Calculated properties

reaction AlH(iPr-amd)* → Al(iPr-amd)* + H* on Al-terminated Ni2Al3(10-11), iPr-amd: N,N'-diisopropylacetamidinate | rev-vdW-DF2 (remark: this method puts whole depositions too far uphill) | reaction energy relative to isolated adsorbed species, without coadsorbate interactions 0.33 eV
F-terminated m-HfO2(-111) (18.3 F nm⁻²), N atom (bonded to 2 C and Zr, and to Hf of the surface; one of 2 alike) of intact adsorbed Zr(NMe2)4, coverage 0.76 per nm² | r²SCAN ΔSCF on r²SCAN+rVV10 geometries (remark: its lab check passed, but had no case like this; the surface is metastable, as it has a lower form; a bond of the surface opens) | N 1s binding energy (referenced to the vacuum level of the adsorbate-free surface, calibrated to one measured line) 404.87 eV
thermal ALD of Pt on Pt(111) from Pt(CH3)2(CO)2, then O2, doses: 10 Pa for 2 s then 100 Pa for 10 s, with 5 s purges | a mean-field microkinetic model on r²SCAN+rVV10//rev-vdW-DF2 (worse than guessing on published processes) (remark: this model missed its lab check; the model has no sink for the precursor's carbon, so any that stays limits growth; saturation is unsure, as dense layers rebuild the surface) | onset temperature of the ALD window in a scan from 50 to 400 °C 325 °C
Pt2Al3 [No. 164], freestanding 2.99 nm thick membrane with (10-10) surface orientation, made, 25 atomic layers, both faces Al-terminated, 300 K, current along [1-210], by projection on atomic spheres | r2SCAN | proportion of the total ballistic conductance G_bal in atomic plane 1 from the top (a plane of aluminum) 1.1 % | proportion of the total ballistic conductance G_bal on the Al and Pt atoms of plane 2 from the top 4.2 % | proportion of the total ballistic conductance G_bal on the Al and Pt atoms of plane 3 from the top 4.8 % | proportion of the total ballistic conductance G_bal in atomic plane 4 from the top (a plane of aluminum) 0.7 % | proportion of the total ballistic conductance G_bal on the Al and Pt atoms of plane 5 from the top 5.9 % | proportion of the total ballistic conductance G_bal on the Al and Pt atoms of plane 6 from the top 6.4 %
wurtzite AlN [No. 186], vanadium dopant on an aluminum site, charge +1, spin 1/2, about Cs symmetry, nucleus: Al with 4 N at 1.87 to 1.93 Å, 3.07 Å from the atom with the most spin, mean of 2 alike | PBEsol on HSE06 geometries (remark: not a gapped ground state in this method; sensitive to the k-mesh) | ²⁷Al C_Q 5.96 MHz | ∫(ρ↑ − ρ↓) dV over the atom's Voronoi cell 0.004 electrons
amorphous In-Ga-O with In:Ga = 1:2, Ga atom (bonded to 5 O; 3.93 Å from the defect) at an O vacancy holding one H (charge -1; as H on metal; the missing O was bonded to 3 In and 1 Ga; nearest metals Ga at 1.8 Å, In at 2.2 Å, In at 2.4 Å, In at 2.7 Å and Ga at 2.8 Å) | LAK on r²SCAN geometries (remark: such values missed their lab check; a learned potential made the glass; metals trap two of the electrons, and in HSE06 such forms are almost never as stable as charge +1; includes a lasting rearrangement of the glass) | C_Q(⁷¹Ga) -27.1 MHz
AlF3(s) [R-3c], etch reaction AlF3(s) + 3 iPrOH(g) → Al(OiPr)3(g) + 3 HF(g) | HSE06-D3(BJ)//r²SCAN+rVV10 (remark: only r2SCAN+rVV10 has a lab check's verdict) | total reaction energy per atom removed 4.52 eV
SiO2 (amorphous, surface OH: 4.1 nm⁻²), band of the O-H stretch of hydrogen-bonded OH bonded to Si (the higher in wavenumber of 2 such; one mode per cell) at the reacting site before the step O-H* + SiMe3(NEt2) → O-SiMe2(NEt2)* + CH4, 1.5 nm² cell | rev-vdW-DF2 (remark: one small patch, and a learned potential made the glass) | average length of the stretching bonds 0.985 Å
Σ9 (221)[1-10] symmetric tilt grain boundary in fluorite CoSi2 with Ti at the Si site, 0.79 solute atoms per nm² | PBEsol + Landauer transport (remark: the same calculation in r2SCAN missed its lab check on pure metals' clean boundaries; may not be converged) | ΔRA relative to the clean boundary 0.57 fΩ m² | RA product 2.46 fΩ m² | average reflection probability R 66.9 % | Landauer conductance per unit area 0.2716 ×10¹⁵ S/m²
InAs [No. 216], under a constant hydrostatic pressure of 4 GPa, in shear on (111) along [11-2], other stresses relaxed, stress and strain counted from the hydrostatic state | r2SCAN | volumetric strain at a shear strain of 1.4% 0.0 % | volumetric strain at a shear strain of 3.5% 0.0 % | volumetric strain at a shear strain of 7% -0.1 % | volumetric strain at a shear strain of 10.5% -0.4 % | volumetric strain at a shear strain of 14% -0.6 % | volumetric strain at a shear strain of 17.5% -1.0 %
amorphous multicomponent oxide with In, Ga and Zn cations in a mole ratio of 2:3:1, O atom (bonded to 2 In and 1 Ga; 2.97 Å from the defect) at an O vacancy holding one H (charge -1; as H on metal; the missing O was bonded to 2 In and 2 Ga; nearest metals Ga at 1.8 Å, In at 2.4 Å, Ga at 2.5 Å, In at 3.1 Å and In at 3.3 Å) | LAK on r²SCAN geometries (remark: such values missed their lab check; a learned potential made the glass; it may ionize in a larger cell; metals trap two of the electrons, and in HSE06 such forms are almost never as stable as charge +1) | C_Q(¹⁷O) 3.63 MHz
clean Ir(111), Ti atom (in C6H18N3Ti; bonded to 3 N, and to 3 Ir of the surface) of the adsorbed product of the step Ti(NMe2)4 → Ti(NMe2)3* + NMe2*, coverage 0.98 per nm² | r²SCAN+rVV10 (remark: the product may have lower forms) | d_min(Ti–N) 1.92 Å | longest Ti–N bond length 2.04 Å | distance from Ti to the nearest surface Ir atom 2.47 Å | max. Ti-Ir bond length (adsorbate-substrate) 2.72 Å | height above the topmost non-hydrogen atom of the adsorbate-free surface 2.2 Å
monoclinic (P21/c) ZrO2 with Sr on 3.12% of the cation sites, compensating vacancies on 1.56% of the O sites and uncompensated vacancies on 3.12% of the O sites, stress-free, one quasi-random Zr31SrO61 cell | r²SCAN+rVV10 (remark: not checked against measurements) | smallest of the three pseudocubic lattice parameters 5.126 Å | intermediate pseudo-cubic cell parameter 5.243 Å | pseudocubic long-axis length 5.276 Å
cubic ZnS:I (F-43m) with I_S on 3.12% of S sites, 8.0×10²⁰ cm⁻³, periodic array of neutral dopants, at the undoped r2SCAN lattice, no spin-orbit coupling | r2SCAN (remark: not checked against measurements) | zone-folding-corrected Fermi velocity ratio v_F(doped)/v_F(undoped band) 1 | spectral weight of the unfolded band at the Fermi surface 84 % | I contribution to the band at the Fermi level 0.5 % | projection of the pristine host band onto the atom the dopant replaces, at the Fermi surface 1.7 %
β-ZrF4(100) carrying one extra ZrF4 formula unit, added Zr atom (originally bonded to 6 F) carrying 4 CF3COO (the surface has 4 F fewer), 1.54 nm² cell | r²SCAN+rVV10 (remark: a state may be metastable) | Bader charge of the Zr atom 2.83 e | Σq_Bader over the ligands -2.69 e | distance the Zr atom is displaced outwards 0.24 Å | shortest surface bond of the Zr atom 2.06 Å | number of bonds still linking the Zr atom to the surface 3
short-circuited Ta(111)/wurtzite Al0.86B0.14N(0001)/Ta(111) capacitor, 8 cation planes thick, ordered alloy with zigzag chains of the rarer cation, bcc Ta strained to fit the film, single domain, planes counted from the interface that the polarization points away from | r²SCAN+rVV10 (remark: not checked against measurements; an electrode reconstructed; an interface reacted) | mean QTAIM charge of the cations in cation plane 7 2.36 e | mean QTAIM charge of the cations in cation plane 8 1.91 e
Si(100)-(2×1), with one H on each dimer atom, then modified (H replaced by I: 3.4 per nm²), recoil ejection of I from the surface, kick along the outward normal to the I atom, which has 1 I-Si bond to the surface and is outermost, 1.18 nm² cell at 0 K | PBEsol on r²SCAN geometries (remark: the same calculation in r2SCAN missed its lab check on differences between elements' cohesive energies) | frozen-geometry removal energy E_rem of neutral I 3.29 eV
aqueous cleavage of the Ge-Ge bond of Ge(OH)-Ge at a corner of a ten-atom germanium cage capped with H, as on a (111) face (a cluster model of germanium), by OH⁻, 3 further explicit waters, etchant at 1 mol/L, direct path with no adduct | r²SCAN-D4/SMD//B3LYP-D4 (remark: this method missed its lab check; the vibrations don't confirm a saddle) | ΔG(TS1) vs. separated reactants (Ge-O forms, Ge-Ge breaks, 25 °C) 70.0 kJ/mol
rutile GeO2 [No. 136], point defect Fe_Ge, in its lowest form at each charge | r2SCAN (remark: the supercell may bias an open shell's anisotropy; not checked against measurements) | strain derivative of the formation energy in charge state 0 under tensile biaxial strain in the (001) plane 45 meV/% | ∂E_form/∂ε for [100] uniaxial loading with free lateral relaxation, tensile strain positive, charge 0 12 meV/%
Re_i (intralayer) in free-standing monolayer 2H-MoS2 | r²SCAN+rVV10 (remark: the same atoms are lower as another defect; such values missed their lab check) | (0/+) CTL above the VBM 0.67 eV | donor ionization energy (0/+) 1.09 eV | ε(+1/0) − E_vac -5.49 eV | acceptor ionization energy (-/0) 1.72 eV | (-/0) CTL below the CBM 0.05 eV | ε(0/-1) − E_vac -4.44 eV
oxygen vacancy near the a-ZrO2/a-Al2O3 interface, 2.0 Å into the amorphous ZrO2 from interface 1, at a site bonded to 3 Zr, Fermi level at the VBM of amorphous ZrO2, against O2 molecules | HSE06 (remark: one site in one model; a lower electronic state wasn't relaxed; not converged with the cell's size; not checked against measurements) | formation energy of the defect with charge q = -2 15.73 eV
oxygen vacancy near the a-Al2O3/a-SiO2 interface, 4.7 Å into the amorphous SiO2 from interface 1, at a site bonded to 2 Si | HSE06 (remark: one site in one model; the carrier is trapped on other atoms nearby; its rebonding leaves an atom further out short of a bond; this method missed its lab check) | disproportionation energy U_eff for 2 D^q → D^(q+1) + D^(q−1), q = +1 -1.89 eV
ZrSi2 [No. 63], Zn solute, rich limits set by the pure elements or spontaneous vacancies, ignoring other compounds | optB86b-vdW on r²SCAN geometries (remark: not checked against measurements) | Q_int (equilibrium, Zr-rich, from the most stable site) 4.53 eV | Q_int (equilibrium, Si-rich, from the most stable site) 3.53 eV
Ge(100)-p(2×2) (clean, buckled dimers), band of the symmetric C-H stretch of CH3 bonded to Si (3 modes per cell) at the reacting site after the step SiMe3(NMe2) → SiMe3* + NMe2*, 1.3 nm² cell | r²SCAN+rVV10 (remark: the product may have lower forms) | lowest harmonic frequency in the band 2989 cm⁻¹ | highest harmonic normal-mode frequency within the band 3008 cm⁻¹